First-principles data

Crystal	Space group	System	Theory	Remark	ΔEf [eV/atom]
Zn₂Pb₄S₃Se₃	C2/m	-	SevenNet-l3i5 (machine-learned potential)	-	-0.5
CuCoY₄S₂	Amm2	-	TM	doubtful: it includes the strain energy of another functional's geometry	-1.2
Ag4AlGa3Te8	C2	-	DFT-HSE06	-	-0.4
Cd₃MgO₄	Cmmm	ordered variant in Imma	DFT (LDA)	doubtful: it includes the strain energy of another functional's geometry	-1.7